r2SCAN predicts that an O atom (bonded to 2 Ga; 3.79 Å from the defect) at interstitial H (charge +1; as a hydroxyl; nearest metals Ga at 2.4 Å, Ga at 2.7 Å, Ga at 3.1 Å, Ga at 3.3 Å and Ga at 3.3 Å) in amorphous Ga2O3 (remark: such values missed their lab check; a learned potential made the glass) has a quadrupole coupling C_Q of ¹⁷O of -6.13 MHz and a field-gradient asymmetry η of 0.29.